formula	case	method	remark	result
bare m-HfO2(001) surface	ordered monolayer of the amine C10H6F17N (R-NH2 → RNH2*, R = 1H,1H,2H,2H-perfluorodecyl), packing density 3.79 molecules/nm², 1 per supercell	rev-vdW-DF2	-	count of tail torsion angles in the gauche state 1 per cell; number of adsorbate–surface bonds averaged over the molecules 1 per molecule; molecule–substrate bond length d(N–Hf) 2.34 Å
clean copper (111) surface	ordered monolayer of the thiol C11H24S (R-SH → RS* + ½ H2, R = undecyl), packing density 3.64 molecules/nm², 1 per supercell	rev-vdW-DF2	without the metal adatoms that real thiolates bind	count of tail torsion angles in the gauche state 0 per cell; number of adsorbate–surface bonds averaged over the molecules 2 per molecule; mean d(S_mol–Cu_surf) 2.28 Å